## Ir6InAl in P4/mmm, No. 123, Pd at the Ir position (Pd(Ir)) (next to 4 In and 8 Ir), 1 in 24
r²SCAN results
electronic DOS in a window of about ±0.4 eV centered on the Fermi energy: 0.904 states/eV per atom

## V6Ge2P in P31m, neutral Ge-on-V antisite (13-fold site), 27-atom cell
r²SCAN results
electronic DOS in a window of about ±0.4 eV centered on the Fermi energy: 0.786 states/eV per atom

## Nb3GaN in Cmcm, No. 63
PBEsol results
vt (polycrystal): 3.479 km/s
elastic-constant Debye temperature TD: 477.3 K

## W3Ta3Al2 in Pmm2
HSE06 results
electronic DOS in a window of about ±0.4 eV centered on the Fermi energy: 0.688 states/eV per atom
frequency of the highest optical mode at Γ in the computed cell: 337.9 cm-1

## Ta4CrFe3 in P4/mmm, neutral Ta vacancy (next to 8 Fe), 32-atom cell
r²SCAN results
average outward breathing displacement of the defect's nearest neighbours: -0.046 Å
maximum displacement of a host atom from its unrelaxed position: 0.081 Å

## In2TiF6 in C2/m
PBEsol results
vt (polycrystal): 1.297 km/s
elastic-constant Debye temperature TD: 166.7 K

## Ca3Sc2HfAs6 in C2/m, neutral As vacancy (site 2 of 2), 36-atom cell, from the pure elements
PBEsol results
formation energy E_f: 1.26 eV

## BaIrAs2 in Cmcm, No. 63
r²SCAN results
mean atomic volume: 23.0 Å3/atom